Simulation summary

Fe4RbKSe4 in P4/nmm, 2 + 2 superlattice; DFT-PBEsol; cell volume per atom 20.3 Å³ per atom
monoclinic Mg1 N3 Sb1 Zn1 in Cm, #8, superlattice with 2/2 periodicity; DFT-PBEsol; cell volume per atom 13.2 Å³ per atom
rhombohedral Cu2 Ga1 In1 O4 in R-3m, #166, superlattice with 1/1 periodicity; DFT-PBEsol; cell volume per atom 12.3 Å³ per atom
hexagonal Cu3 Mo2 Ni3 in P-6m2, #187; EAM (force field); cell volume per atom 12.3 Å³ per atom
Hf2V4AsP in C2/m, 2 + 2 superlattice; PET-MAD-S 1.6 (machine-learned potential); cell volume per atom 15.3 Å³ per atom
cubic Cu3 In1 in Pm-3m, #221; MACE-MPA-0 (machine-learned potential); cell volume per atom 14.4 Å³ per atom
monoclinic As1 Au4 K2 P1 in Pc, #7, superlattice with 2/2 periodicity; DFT-r2SCAN; cell volume per atom 31.2 Å³ per atom
orthorhombic Au1 Cd1 Ti2 in Pmm2, #25, superlattice with 3/3 periodicity; MACE-MPA-0 (machine-learned potential); cell volume per atom 17.7 Å³ per atom
monoclinic La2 Nb1 O8 Ta1 in Cm, #8, superlattice with 1/1 periodicity; MACE-MPA-0 (machine-learned potential); cell volume per atom 14.1 Å³ per atom
tetragonal Fe2 Mo1 Ta4 W1 in P4/mmm, #123, superlattice with 2/2 periodicity; DFT-r2SCAN (remark: doubtful); cell volume per atom 15.7 Å³ per atom
monoclinic Co1 Pd1 Si2 in P21/m, #11, superlattice with 1/1 periodicity; DFT-HSE06; cell volume per atom 12.9 Å³ per atom
tetragonal Ir1 Mn1 Pt2 in P4/mmm, #123; DFT-r2SCAN (remark: not the ground state); cell volume per atom 14.6 Å³ per atom